Calculated properties

Within r²SCAN, for the best-conducting or the mean polarisation, Cu2 Mg1 Y2 (P4/mbm, No. 127) is found to have an E_pl of the lowest plasmon mode (best-conducting or average polarization) of 12.62 eV.